First-principles data

At the mBEEF level, Rb$_{2}$PdCdHgCl$_{8}$ (Cm) shows a ΔH$_{f}$ of -1.36 eV per atom.
According to PBEsol, LiHfPdAl (F-43m) has a ΔH$_{f}$ of -0.63 eV per atom.
At the LDA level, ordered Cd$_{0.4}$Zn$_{0.6}$O (R3m) shows a ΔH$_{f}$ of -1.37 eV per atom.
At the TM level, Al$_{6}$PAs$_{3}$Sb$_{2}$ (P$\bar{4}$m2) shows a ΔH$_{f}$ of -0.26 eV per atom.
According to PET-OMAD-S (machine-learned potential), SrCaNBr (P2/m) has a ΔH$_{f}$ of -1.47 eV per atom.
At the revTPSS level, L10 VRh shows a ΔH$_{f}$ of -0.36 eV per atom.
According to rev-vdW-DF2, the Ca-Sc-Pt-Al compound CaScPt$_{2}$Al (I$\bar{4}$m2) (remark: doubtful: it includes the strain energy of another functional's geometry) has a ΔH$_{f}$ of -1.04 eV per atom.
According to optB88-vdW, SnMg3O4 (P-4m2) has a ΔH$_{f}$ of -2.41 eV per atom.
According to PBEsol, ordered ZnSe$_{0.25}$Te$_{0.75}$ (Pmm2) has a ΔH$_{f}$ of -0.45 eV per atom.
According to OFR2, ordered In$_{0.4}$Ga$_{0.6}$P (R3m) (remark: doubtful: it includes the strain energy of another functional's geometry) has a ΔH$_{f}$ of -0.37 eV per atom.
According to PBEsol, ordered Na$_{1.5}$Li$_{0.5}$Te (P$\bar{4}$m2) has a ΔH$_{f}$ of -0.90 eV per atom.
At the BEEF-vdW level, the zirconium niobium carbide Zr$_{2}$NbC (P$\bar{6}$m2) shows a ΔH$_{f}$ of -0.38 eV per atom.